At the HSEsol level, the (001) Ti6C2O surface [No. 136] (18.3 Å film) shows an E_vac − EF of 3.20 eV.